DFT results

With LDA, we obtain for the (0 1 0) facet of orthorhombic WP₂ (thickness t = 5.5 Å) a density of states within about 0.2 eV of the Fermi level of 0.811 states/eV per atom.

Calculations on the (1 1 0) facet of sinoite (Si₂N₂O) (thickness t = 18.9 Å) with GGA-PBE yield a theoretical smallest direct gap of 3.844 eV.